Simulation summary

* ClCsO3U (P2_1/m, No. 11): HSE06 hybrid DFT calculated Eg^dir 3.79 eV, calculated band gap with SOC 3.23 eV, calculated minimum vertical band gap in the presence of SOC 3.23 eV
* potassium lead magnesium chloride K3PbMg2Cl9 (P-3m1, No. 164): HSE06 hybrid DFT calculated Eg^dir 5.37 eV, calculated band gap with SOC 4.37 eV, calculated minimum vertical band gap in the presence of SOC 4.65 eV
* Ba6Br3NP2 (C2/m, No. 12): HSE06 hybrid DFT calculated Eg^dir 1.96 eV, calculated band gap with SOC 1.90 eV
* rubidium silver zinc fluoride RbAg3Zn4F12 (Im-3, No. 204): r2SCAN meta-GGA calculated Eg^dir 2.29 eV
* ordered FeTe0.75Se0.25 (Cmm2, No. 35): r2SCAN+rVV10 calculated Eg^dir 0.43 eV, calculated band gap with SOC 0.41 eV
* GeO5Sn3 (P2_1, No. 4): GW (G₀W₀@r2SCAN) calculated Eg^dir 3.23 eV, quasiparticle residue at the top of the valence band 0.78, CBM quasiparticle weight Z 0.80, calculated band gap with SOC 2.89 eV, calculated minimum vertical band gap in the presence of SOC 3.20 eV
* TlPaTiO5 (C2/c): r2SCAN meta-GGA calculated Eg^dir 3.23 eV, calculated band gap with SOC 3.09 eV
* TbAl3Cl12 (P3112): r2SCAN+rVV10 (remark: 4f levels left out) calculated Eg^dir 4.67 eV
* K3Se2Te2V (Fmm2, No. 42): HSE06 hybrid DFT calculated Eg^dir 1.51 eV, calculated band gap with SOC 1.42 eV, calculated minimum vertical band gap in the presence of SOC 1.42 eV
* rubidium potassium magnesium hydride RbKMg2H6 (P4/mmm, No. 123): r2SCAN meta-GGA calculated Eg^dir 4.37 eV
* iron thorium selenide FeTh2Se5 (C2/c, No. 15): HSE06 hybrid DFT calculated Eg^dir 2.06 eV, calculated band gap with SOC 1.88 eV
* bismuth nickel indium sulfide BiNiIn2S6 (P2_1/m, No. 11): HSE06 hybrid DFT calculated Eg^dir 1.15 eV, calculated band gap with SOC 1.12 eV